* reaction Ir(PF3)* → Ir* + PF3* on Si-terminated IrSi(011) (axes b < a < c) precovered with 10.2 P per nm², lateral cell area: 1.57 nm²: r²SCAN+rVV10//rev-vdW-DF2 (remark: this method puts whole depositions too far uphill; the surface itself rearranges; the layer rearranges into a higher form than its reference, and a lower one may exist; an adsorbed state may be short-lived) reaction energy at infinite separation of the adsorbed species 1.41 eV
* aluminum nitride, Pd replacing Al, charge state -3, free-carrier scattering neglected, defect concentration 1 × 10²⁰ cm⁻³: r²SCAN + T-matrix and Boltzmann transport (remark: this method missed its lab check on dopants that give free carriers; the defect's scattering is probably a little low) 300 K lattice thermal conductivity k_⊥c 88.7 W m-1 K-1, lattice thermal conductivity along the c axis at room temperature 98.3 W m-1 K-1
* gaseous P(NH2)(NHtBu)2, name: aminobis(tert-butylamino)phosphine: ωB97M-V without VV10//ωB97X-D3(BJ) (remark: not checked against measurements) mean electronic polarisability at zero frequency 22.7 Å3
* yttrium-doped HfO₂, antipolar orthorhombic phase (Pbca), 6.25% of cation sites doped, 1.56% of oxygen sites vacant as compensation, on a (001) polar-phase template at -1% epitaxial strain, in its own energetically favored orientation, one Hf₃₀Y₂O₆₃ quasirandom configuration: HSE06 on r²SCAN+rVV10 geometries (remark: not checked against measurements) calculated bandgap energy (counting any defect levels) 5.5 eV
* the reaction Al(N(CH3)2)I* → AlI* + N(CH3)2* on Al-terminated D023-ZrAl3(110): RPBE//rev-vdW-DF2 forward barrier E_a,fwd, referenced to the adsorbed reactant 0.80 eV
* amorphous Ga-Zn-O with Ga:Zn = 1:5, O atom (neighbours Zn at 1.92 Å (which has 4 O), Zn at 1.94 Å (4 O), Zn at 1.99 Å (4 O), Zn at 2.03 Å (4 O)), defect-free, melt-quenched sample 6, broadened by 1 eV, energy scale aligned to the experimental peak of ZnO: LAK with a full core hole on r²SCAN geometries (remark: such values missed their lab check; a learned potential made the glass) photon energy at which the O K-edge absorption cross section first reaches 0.25 Mb 532.36 eV, O K-edge XAS intensity-weighted average energy (IWAE, 528–548 eV) 538.36 eV, photon energy of the 1st of 3 absorption maxima at the oxygen K edge 534.9 eV, E_peak (O K-edge XAS, 2nd of 3 peaks) 536.9 eV, energy of the 3rd of 3 absorption maxima at the oxygen K edge 542.4 eV
* a-Si₃N₄ with coverages of 4.3 nm⁻² for F and 4.3 nm⁻² for NH, etch step (*N)2(*NH)SiF + HF(g) → (*N)2SiF2···*NH2 (HF adding across the Si-N back bond (to *NH)), initial Si coordination: F 1.59, N 1.69, N 1.80, N 1.84 Å, cell area 1.16 nm²: rev-vdW-DF2//r²SCAN+rVV10 (remark: not checked against measurements; one patch of a glass that a learned potential made; one site of one small amorphous model; the surface is metastable, as it has a lower form) adsorption energy ΔE_ads of the unreacted species (more negative = more strongly bound) -0.47 eV
* HfO₂(001) (monoclinic, fluorinated, bridging F: 7.6 nm⁻²), O atom (bonded to H and C, and to Hf of the surface; donating an H bond to O) of intact adsorbed iPrOH, at a coverage of 0.95/nm²: PBEsol ΔSCF on r²SCAN+rVV10 geometries (remark: not checked against measurements; one of several forms of this termination; the surface is metastable, as it has a lower form) O 1s BE shift vs. O bound to H and C in IPA vapor 0.29 eV
* AlCl₃* → AlCl₂* + Cl* step on Al-terminated RuAl(100) at a CO precoverage of 11.2 nm⁻², lateral cell area: 1.07 nm²: harmonic transition-state theory on r²SCAN+rVV10//rev-vdW-DF2 (remark: the same calculation in rev-vdW-DF2 missed its lab check on clean surfaces' barriers; it may split as it lands; the saddle has no imaginary mode on a rigid slab; the layer rearranges into a higher form than its reference, and a lower one may exist; may be too fast, as any rise to the separated fragments isn't counted) log10 k_fwd (s⁻¹) at 200 °C -2.1, log10 k_fwd (s⁻¹) at 300 °C 0.0, log10 k_fwd (s⁻¹) at 400 °C 1.5
* one molybdenum atom incorporated on the aluminum sublattice in the outermost plane of the aluminum-terminated (100) face of NiAl: BEEF-vdW on rescaled rev-vdW-DF2 geometries (remark: the same calculation in rev-vdW-DF2 missed its lab check on pure metals; the clean slab may be magnetic) substitution energy of Mo for Al relative to bulk Mo and bulk Al 1.93 eV
* clean Pt(111) surface, band of the symmetric Pt-O stretch of O bonded to three Pt (mixed with the Pt-O stretch of O bonded to Pt and Ru; one mode per cell) at the reacting site after the step RuO4 → RuO3* + O*, A_cell = 1.1 nm²: rev-vdW-DF2 (remark: not checked against measurements; the product may have lower forms) infrared band strength per cell for out-of-plane polarisation 1.8 km/mol
* aqueous cleavage of the Si-C bond of SiF3-CH=CH2 (a cluster model of a low-k film, as made or after a plasma) by F⁻, 3 extra explicit H2O, [etchant] = 1 M, associative pathway: PBE0-D3(BJ)/SMD//B3LYP-D4 (remark: this method missed its lab check; no saddle was found, so a constrained structure stands in for it; in ωB97M-V/SMD it lies below a neighboring minimum, so is no barrier from that side) Gibbs free energy of the first transition state (Si-F bond formation) relative to the separated reactants at 25 °C 31.5 kJ/mol
* amorphous Si2N2O with 1.7 NH2, 3.4 OH and 3.4 NH per nm², recoil ejection of O from the surface, kick along the outward normal to the O atom, which has 2 O-Si bonds to the surface and lies 2.79 Å below the highest atom, 1.18 nm² cell at 0 K, one trajectory after a recoil of 17.06 eV: r²SCAN molecular dynamics (remark: a learned potential made the glass) local magnetic moment in the atomic spheres of the O at 43.6 fs 1.37 Bohr magnetons, local magnetic moment in the atomic spheres of the O at 52.6 fs 1.43 Bohr magnetons
* unsupported 6-cation-layer Hf₀.₅Zr₀.₅O₂ (1̄11) slab cleaved from the monoclinic P21/c phase, Hf and Zr in alternate planes, with 2 H2O taken up on each face, doped with 2 Y for Hf and 1 O vacancy per 44 Å² cell, dopants in the outermost cation layer at the face with the higher vacuum level before doping: one-shot HSE06 on r²SCAN+rVV10 orbitals and geometries (remark: the same calculation in r2SCAN+rVV10 missed its lab check) Y segregation energy relative to the slab centre (negative if favourable) -0.842 eV per Y
* lone Cu adatom on the Mn-alloyed Al(111) surface, with Mn in 25% of top-layer sites: GGA-PBEsol (remark: the same calculation in r2SCAN+rVV10 missed its lab check on metal adatoms; the adatom is metastable, as it's lower once it enters or rearranges the surface; the adatom is partly embedded, or the surface buckles under it; the added element's arrangement is assumed) atomic adsorption energy with respect to the isolated atom (negative means binding) -3.976 eV
* the reaction MoO(OH)Cl2* + H* → MoOCl2* + H2O* on Si-terminated Mo5Si3(110): optB88-vdW//rev-vdW-DF2 (remark: the same calculation in rev-vdW-DF2 missed its lab check; a bond is so stretched that an adsorbate may be little more than its pieces; close to its periodic image, so may depend on the cell's size; the barrier may be far too high, as the path may not begin at the reactant's lowest pose; only an estimate, as no saddle converged) activation energy relative to the separately adsorbed reactants 1.97 eV
* loss of one I atom from adsorbed HfI₂ to the Hf/N-terminated HfN(100) surface, leaving HfI* and I*: r²SCAN+rVV10//rev-vdW-DF2 (remark: this method puts whole depositions too far uphill) reaction energy at infinite separation of the adsorbed species 0.54 eV
* unbroken Al-O bond near the interface between amorphous Al₂O₃ and SnO(001), 1.5 Å into the amorphous Al2O3 from interface 1, total charge 0, reaction: Al-O + H2 → Al-H + H-O: HISS (remark: one path at one site in one model; not checked against measurements) initial-state energy, E_IS, with the lone neutral site and H₂ in the gas phase as the energy zero 0.39 eV, ΔE_TS vs. neutral site + H₂(g) 0.86 eV, relative energy of the final state (zero: separated neutral site and H₂ gas molecule) 0.17 eV
* theta-TaN(0001) terminated by Ta, ordered monolayer of the phosphonic acid C18H39O3P (R-PO(OH)2 → RPO3H* + ½ H2, R = octadecyl), coverage 3.36 molecules nm⁻², 1 per surface cell: r²SCAN+rVV10 on rev-vdW-DF2 geometries (remark: not checked against measurements; the uncoated surface has a lower, rebuilt form; a packing that reacted further is lower, so the layer may not last) grafting energy per molecule from the vapour onto the ungrafted surface (favourable when negative) -4.49 eV
* clean Mo(110) surface, band of the symmetric stretch of H bonded to Mo and Si (mixed with the antisymmetric stretch of H bonded to Mo and Si; 2 modes per cell) at the reacting site after the step SiH4 → SiH3* + H*, A_cell = 1.1 nm²: r²SCAN+rVV10 (remark: such values missed their lab check in r2SCAN+rVV10; the product may have lower forms) intensity-weighted average harmonic wavenumber 1509 1/cm, harmonic wavenumber with deuterium substituted for hydrogen 1073 1/cm
* RP-phase Sr₄Ti₃O₁₀ with 4 Pb_Sr per 2 f.u., space group P1, fully optimized lattice, most stable atomic arrangement found: r²SCAN+rVV10 (remark: not checked against measurements; its symmetry isn't settled) mean lead–ligand distance 2.480 Å, shortest nearest-neighbour bond length at Pb sites 2.381 Å, effective coordination number of Pb 5, maximum displacement of lead atoms from their ideal sites 0.17 Å, mean strontium–ligand distance 2.754 Å, shortest nearest-neighbour bond length at Sr sites 2.658 Å
* Cl-adsorbed Au(111) (θ = 3.4 Cl/nm², initially adsorbate-free surface), A = 0.87 nm² per surface cell: r²SCAN+rVV10 avg. Bader partial charge prior to modification, surface Au binding 1 added Cl -0.03 e, mean atoms-in-molecules (AIM) Bader charge after the modification for surface Au having 1 added Cl in its coordination shell 0.10 e, initial mean bond distance to back-bonded Au neighbors, intact bonds, for surface Au that takes up 1 added Cl 2.907 Å, mean Au–Au back-bond length after modification, intact back bonds of surface Au bonded to 1 added Cl 2.912 Å
* amorphous multicomponent oxide with In, Ga and Zn cations in a mole ratio of 1:3:6, O atom (of a hydroxyl; neighbours Ga at 1.87 Å (which has 5 O), Zn at 2.05 Å (4 O); H at 1.022 Å; 1.02 Å from the defect) at interstitial H (charge +1; as a hydroxyl; nearest metals Ga at 2.4 Å, Ga at 2.5 Å, Zn at 2.6 Å, Zn at 2.7 Å and Ga at 2.9 Å), broadening of 1 eV, energy axis shifted so the ZnO peak matches experiment: r²SCAN with a full core hole (remark: not checked against measurements; a learned potential made the glass) maximum cross-section σ_max of the 1st of 3 O K-edge absorption peaks 0.72 Mb, O K-edge XANES peak height (absolute cross section, 2nd of 3 peaks) 0.71 Mb, maximum cross-section of the 3rd of 3 peaks in the O K-edge absorption spectrum 1.51 Mb
* amorphous InGaZnO4 of low density (4.75 g/cm³), O atom (neighbours Ga at 2.01 Å (which has 4 O), Zn at 2.05 Å (4 O), Zn at 2.06 Å (4 O), In at 2.23 Å (6 O); 2.28 Å from the defect) at an O vacancy (charge +2; the missing O was bonded to 2 Ga and 2 Zn; nearest metals Ga at 1.7 Å, Zn at 2.1 Å, Ga at 2.5 Å, Zn at 2.7 Å and Ga at 3.1 Å): r²SCAN (remark: not checked against measurements; a learned potential made the glass; includes a lasting rearrangement of the glass; without the cell's charged background, about 0.2 eV higher per unit of positive charge; with the core hole its sign may differ) O 1s XPS binding energy shift (initial-state approximation) referenced to the mean of all O sites in the defect-free film 0.81 eV, initial-state O 1s core-level binding energy shift relative to the same atom in the defect-free structure 1.43 eV